Within r2SCAN+rVV10, C$_{14}$H$_{13}$NOS (P2$_1$) is found to have an electrons per atom (filled shells, C 2p) of 2.8, a band centre from the valence band top (filled shells, C 2p) of -5.34 eV, an electrons per atom (filled shells, H 1s) of 0.7, a band centre from the valence band top (filled shells, H 1s) of -6.15 eV, an electrons per atom (filled shells, O 2p) of 4.4 and a band centre from the valence band top (filled shells, O 2p) of -3.76 eV.

Rb$_2$AgF$_6$ (I4/mmm) was studied in r²SCAN, where its distance to the next valence band of its spin equals 1.09 eV.

Cs$_2$CuHgCl$_6$ (I4/mmm) was studied in r2SCAN+rVV10, where its electron mass (in the ab plane) equals 3.2 m_e and its electron mass (along c) equals 4.7 m_e.

Within r²SCAN, YHfSn (P4/nmm) is found to have a mean interband ε2 from 800 to 2500 nm of 22.

Within r2SCAN+U, La$_3$PuO$_6$ (R$\bar{3}$) is found to have a volume of 18.1 Å³/atom.

Within GW (G0W0@HSE06), HgIn$_4$As$_4$Se (R3m) is found to have a theoretical least direct gap of 0.32 eV, a quasiparticle weight at valence top of 0.74 and a quasiparticle weight at conduction bottom of 0.76.

Within r²SCAN, Zr$_3$Cu$_5$Al$_6$ (Pmmn) is found to have a volume of 15.5 Å³/atom.

Within r²SCAN, MgPt$_4$Cu$_3$ (Pmma) is found to have a formation energy of -0.34 eV/atom.

Ca$_2$AuZn$_3$ (Fmmm) was studied in r²SCAN, where its interband ε2 (0.5 eV) equals 66, its interband ε2 (0.75 eV) equals 22, its interband ε2 (1 eV) equals 13, its interband ε2 (1.25 eV) equals 19, its interband ε2 (1.5 eV) equals 16 and its interband ε2 (2 eV) equals 7.5.

Rb2TlLaCl6 (P21/c) was studied in r2SCAN+rVV10, where its mean Bader basin volume (Rb) equals 28.8 Å³, its mean Bader basin volume (Tl) equals 32.1 Å³, its mean Bader basin volume (La) equals 20.6 Å³ and its mean Bader basin volume (Cl) equals 37.1 Å³.

KEuIrH6 (F-43m) was studied in r2SCAN shifted to the HSE06 gap, where its direct absorption at 589 nm equals 0.00 per μm and its efficiency of an ideal solar cell 0.5 μm thick by direct absorption equals 14.2 %.

Within r2SCAN+rVV10, Rb$_2$BaU$_2$S$_7$ (I4/mmm) is found to have an electron density of states mass of 12 m_e, an effective density of conduction states at 300 K of 1.1e+21 per cm³, a distance to the next conduction band of its spin of 0.00 eV, a hole density of states mass of 27 m_e, an effective density of valence states at 300 K of 3.5e+21 per cm³ and a distance to the next valence band of its spin of 0.00 eV.

YMnFe$_4$ (F$\bar{4}$3m) was studied in r²SCAN, where its nearest neighbours (Fe–Fe) equals 2.51 Å, its nearest neighbours (Mn–Fe) equals 2.94 Å and its nearest neighbours (Y–Fe) equals 2.95 Å.

Rh2FeGe (I4/mmm) was studied in r²SCAN, where its magnetic moment equals 1.03 μB/atom. As measured, Rh2FeGe (L21 type, tetragonally distorted, I4/mmm) has a saturation moment per atom of 0.547 μB (77 K, in 3 kOe field, may be unsaturated).

Within r²SCAN, NiNb$_4$S$_8$ (P6$_3$/mmc) is found to have a site moments (Ni) of 1.23 μB.

Mn$_2$FePt (I$\bar{4}$m2) was studied in r²SCAN, where its plasma frequency equals 4.47 eV, its rms Fermi velocity equals 4.48 ×10⁵ m/s, its resistivity times mean free path equals 12.4 ×10⁻¹⁶ Ω m², its lowest plasma frequency equals 4.15 eV, its highest plasma frequency equals 5.04 eV and its resistivity times mean free path along best axis equals 9.75 ×10⁻¹⁶ Ω m².